DFT results

Formula & Method & Remark & Result \\
\hline
AuAl2 on CdS(10-10) & r2SCAN meta-GGA & - & interface energy 0.62 J/m2 \\
Cmcm VB(010) on F-43m InSb(100) & r2SCAN+rVV10 with HSE06 band edges & this method failed a lab check: a barrier's change between two metals on one substrate & Φ_Bn -0.35 eV; Φ_Bp 0.44 eV \\
In(101) coating on tetragonal zirconia-structured HfO₂(101) & r2SCAN+rVV10 & - & interlayer distance at the interface 2.48 Å \\
interface between a-Sc₀.₅Tb₀.₅O₁.₀₉N₀.₂₇ and InP & r2SCAN meta-GGA & a learned potential made the glass; this method failed its lab check & mass density of the insulator 6.039 g cm⁻³; ion-clamped dielectric constant of the insulator 4.570 \\
amorphous B0.7Si0.3O1.65 on 4H-SiC & r2SCAN meta-GGA & a learned potential made the glass & mass density of the insulator 1.842 g cm⁻³; ion-clamped dielectric constant of the insulator 2.038 \\
trigonal GeO₂(101̄1)/cubic Fe(110) & r2SCAN+rVV10 & carriers leaked into the film; an idealized interface; this method failed its lab check & frozen-ion inverse interfacial capacitance -3.2 m²/F; clamped-ion EOT penalty -1.1 Å \\
Pbam Y4C5(010) on I41/a BaMoO4(101) & r2SCAN+rVV10 & this method failed a lab check: work of separation & work per unit area to separate the interface into two free surfaces 0.93 J/m2 \\
bilayer with phosphorene on top of GeI₂ & r2SCAN+rVV10 with HSE06 band edges & this method failed a lab check: barrier for holes & valence-band offset (GeI₂ minus phosphorene) -0.885 eV \\